First-principles data

HfO2 on indium-terminated (001) InAs, O atom (bonded to 1 Si at 1.68 Å and 2 Hf at 2.15 to 2.40 Å; bonded to the added Si; 1.3 Å into the amorphous HfO2 from the interface) at an In dangling bond (backed by two As and one O) with Si in place of the In (charge +1; spin moment 1 μB; 0.1 Å into the InAs from the interface) in a stack / PBEsol ΔSCF on HSE06 geometries (remark: atoms' shifts narrowly missed their lab check; one small model of the interface) / initial-state O 1s binding energy shift relative to the same atom in the defect-free structure: 1.18 eV / final-state relaxation contribution to the O 1s BE shift vs. the same atom with no defect: 0.10 eV
clean In0.5Ga0.5As(110) surface, O atom (in O2; bonded to O, and to Ga of the surface) of reacted O3 (split into O2 (on As and Ga) and O (on As and Ga)), coverage 0.69 × 10¹⁴ cm⁻² / r²SCAN ΔSCF on r²SCAN+rVV10 geometries (remark: not checked against measurements; the alloy is an ordered stand-in; other products may be lower) / initial-state part of the O 1s shift (relative to O bonded to 2 O in gaseous O3): -6.84 eV
(0001) face of hexagonal-phase La2O3 after hydroxylation, with OH at an areal density of 10.0 nm⁻², O atom (in C6H17N2OZr; bonded to H and Zr, and to La of the surface; accepting an H bond from O) of the adsorbed product of the step O-Zr(NEtMe)3* + H2O → O-Zr(NEtMe)2(OH)* + HNEtMe (earlier: Zr(NEtMe)4 binds at O-H and loses NEtMe as HNEtMe), coverage 0.83 × 10¹⁴ cm⁻² / r²SCAN ΔSCF on r²SCAN+rVV10 geometries (remark: not checked against measurements; one of several forms of this termination; the surface is metastable, as it has a lower form; the product may have lower forms) / O 1s initial-state shift vs. O bound to 2 H in H2O(g): -1.55 eV
amorphous HfO2 on monolayer WS2, O atom (bonded to 2 Hf at 1.92 to 1.98 Å with an angle of 116°; 2.4 Å from the defect's centre; 1.2 Å into the amorphous HfO2 from the interface) at an O vacancy (charge +1; spin moment 1 μB; 3.2 Å into the amorphous HfO2 from the interface) in a stack / PBEsol ΔSCF on HSE06+D3(BJ) geometries (remark: atoms' shifts narrowly missed their lab check; one small model of the interface) / initial-state O 1s binding energy shift relative to the same atom in the defect-free structure: 0.51 eV / final-state relaxation contribution to the O 1s BE shift vs. the same atom with no defect: 0.01 eV
hydroxylated monoclinic ZrO2(-111), with 4.5 bridging OH per nm², O atom (bonded to C) of intact adsorbed CO, coverage 0.75 per nm² / r²SCAN ΔSCF on r²SCAN+rVV10 geometries (remark: its lab check passed, but had no case like this) / ΔBE_initial(O 1s) vs. substrate peak: 4.04 eV